KZnBP2O8 in C2/c, #15; r²SCAN; number of electrons in occupied 3p states per P atom 1.1; occupied P 3p band centre relative to the VBM -5.32 eV; number of electrons in occupied 2p states per O atom 5.1; occupied O 2p band centre relative to the VBM -2.92 eV
RhPd6Ag in P4/mmm; r²SCAN; number of electrons in occupied 4d states per Rh atom 8.1; mean energy of the filled rhodium 4d states measured from the Fermi level -2.51 eV; number of electrons in occupied 4d states per Pd atom 9.3; mean energy of the filled palladium 4d states measured from the Fermi level -2.57 eV; number of electrons in occupied 4d states per Ag atom 9.8; mean energy of the filled silver 4d states measured from the Fermi level -4.22 eV